Computed values

crystal; symmetry; theory; result
AlGa3Sb4; P-43m, cubic; r²SCAN+rVV10 and r²SCAN; "elastic constant (C11) 88.2 GPa; elastic constant (C12) 40.5 GPa; elastic constant (C44) 43.2 GPa"
Al4GeS7; Pmn2_1, orthorhombic; r2SCAN; "elastic constant (C11) 52.8 GPa; elastic constant (C12) 19.0 GPa; elastic constant (C13) 7.4 GPa; elastic constant (C22) 56.4 GPa; elastic constant (C23) 8.1 GPa; elastic constant (C33) 55.6 GPa"